First-principles data

Formula  Symmetry  Functional  Remark  Formation energy referenced to the P-3m1 phases of Pt2Mg3 and Pt2Ga3 [meV/atom]
Pt4Mg5Ga  C2/m, No. 12  HSE12s+SOC  doubtful: it includes the strain energy of another functional's geometry  -12.29